DFT results

| formula | system | method | remark | result |
|---|---|---|---|---|
| H-capped Si(111) (every first-layer Si bearing a single H) | ordered monolayer of the alkene C8H7F9 (Si-H* + R-CH=CH2 → Si-CH2CH2R*, R = 1H,1H,2H,2H-perfluorohexyl), surface density 3.13 molecules per nm², 2 in each cell | rev-vdW-DF2 | not checked against measurements | energy change per molecule on reaction of the gas with the uncoated surface (negative if energy is released) -1.82 eV; reaction energy per unit area relative to the uncoated surface and gas-phase molecules (negative = favorable) -5.7 eV/nm² |
| SiH<sub>2</sub>Cl<sub>2</sub> adsorbed on a fluorinated anatase TiO<sub>2</sub>(001) surface with 4.7 F per nm² in terminal (singly coordinated) sites | molecularly adsorbed at 0.78 per nm² | rev-vdW-DF2//r2SCAN+rVV10 | not checked against measurements; partly dissociated, with a bond stretched by over 18%; the real surface's reconstruction is left out; at best metastable, as a reacted form is lower in r2SCAN+rVV10 | ΔE<sub>ads</sub> (negative means binding) -0.57 eV |